First-principles data

alpha-TeO2 in P41212; diffusion Monte Carlo on cohesion (with LDA's fixed nodes); E_coh (DMC): 3.51 eV/atom [measured: cohesive energy 241.8 kcal/mol, or 3.495 eV per atom]
As2Se2Te in R3m; diffusion Monte Carlo on cohesion (with LDA's fixed nodes); E_coh (DMC): 2.65 eV/atom
Al3Br3I12La2 in R32; diffusion Monte Carlo on cohesion (with LDA's fixed nodes); E_coh (DMC): 3.27 eV/atom
ClF3O in Cm; diffusion Monte Carlo on cohesion (with LDA's fixed nodes); E_coh (DMC): 1.54 eV/atom
ordered Ba0.5Ca0.5Be2P2 in Cmmm; diffusion Monte Carlo on cohesion (with LDA's fixed nodes); E_coh (DMC): 3.84 eV/atom
I3MgNa in C2/m; diffusion Monte Carlo on cohesion (with LDA's fixed nodes); E_coh (DMC): 2.64 eV/atom
phosphammite (H9N2O4P); diffusion Monte Carlo on cohesion (with LDA's fixed nodes); E_coh (DMC): 3.89 eV/atom
AsKMg in P4/nmm; diffusion Monte Carlo on cohesion (with LDA's fixed nodes); E_coh (DMC): 2.61 eV/atom
MgBe2As2 in P-3m1; diffusion Monte Carlo on cohesion (with LDA's fixed nodes); E_coh (DMC): 3.24 eV/atom
RbSb in P212121; diffusion Monte Carlo on cohesion (with LDA's fixed nodes); E_coh (DMC): 2.27 eV/atom
Ca3NSb in Pm-3m; diffusion Monte Carlo on cohesion (with LDA's fixed nodes); E_coh (DMC): 3.79 eV/atom
BeLiP in P4/nmm; diffusion Monte Carlo on cohesion (with LDA's fixed nodes); E_coh (DMC): 3.40 eV/atom